{"compound": "the gas-phase protolysis AlF3 + CH3C(O)OH → Al(CH3C(O)O)F2 + HF", "method": "transition-state theory with Eckart tunneling on CCSD(T)//ωB97X-D3(BJ)", "remark": "the same calculation in ωB97M-V missed its lab check on rates; in ωB97M-V at 300 °C it's limited by collisions, so only an upper bound; overstated, as the saddle lies below the reactants; the pair may be trapped as a complex", "log10 of the rate constant in cm³ molecule⁻¹ s⁻¹ (100 °C, high-pressure limit)": -9.4, "log10 of the rate constant in cm³ molecule⁻¹ s⁻¹ (200 °C, high-pressure limit)": -9.5, "log10 of the rate constant in cm³ molecule⁻¹ s⁻¹ (300 °C, high-pressure limit)": -9.8, "log10 of the rate constant in cm³ molecule⁻¹ s⁻¹ (400 °C, high-pressure limit)": -10.3}
{"compound": "the gas-phase protolysis SnClI3 + HI → SnI4 + HCl", "method": "transition-state theory with Eckart tunneling on PBE0-D3(BJ)//ωB97X-D3(BJ)", "remark": "the same calculation in ωB97M-V missed its lab check on rates", "log10 of the rate constant in cm³ molecule⁻¹ s⁻¹ (100 °C, high-pressure limit)": -22.4, "log10 of the rate constant in cm³ molecule⁻¹ s⁻¹ (200 °C, high-pressure limit)": -20.5, "log10 of the rate constant in cm³ molecule⁻¹ s⁻¹ (300 °C, high-pressure limit)": -19.3, "log10 of the rate constant in cm³ molecule⁻¹ s⁻¹ (400 °C, high-pressure limit)": -18.4}
{"compound": "exchange reaction HfI₄(g) + In(CH₃)₃(g) → Hf(CH₃)I₃(g) + In(CH₃)₂I(g)", "method": "transition-state theory with Eckart tunneling on PW6B95-D3(BJ)//ωB97X-D3(BJ)", "remark": "not checked against measurements; overstated, as the saddle lies below the reactants", "log10 of the rate constant in cm³ molecule⁻¹ s⁻¹ (100 °C, high-pressure limit)": -12.5, "log10 of the rate constant in cm³ molecule⁻¹ s⁻¹ (200 °C, high-pressure limit)": -13.1, "log10 of the rate constant in cm³ molecule⁻¹ s⁻¹ (300 °C, high-pressure limit)": -13.5, "log10 of the rate constant in cm³ molecule⁻¹ s⁻¹ (400 °C, high-pressure limit)": -13.7}
{"compound": "the gas-phase protolysis MoCl2F3 + HF → MoClF4 + HCl", "method": "transition-state theory with Eckart tunneling on PW6B95-D3(BJ)//ωB97X-D3(BJ)", "remark": "the same calculation in ωB97M-V missed its lab check on rates", "log10 of the rate constant in cm³ molecule⁻¹ s⁻¹ (100 °C, high-pressure limit)": -14.2, "log10 of the rate constant in cm³ molecule⁻¹ s⁻¹ (200 °C, high-pressure limit)": -14.1, "log10 of the rate constant in cm³ molecule⁻¹ s⁻¹ (300 °C, high-pressure limit)": -14.0, "log10 of the rate constant in cm³ molecule⁻¹ s⁻¹ (400 °C, high-pressure limit)": -13.9}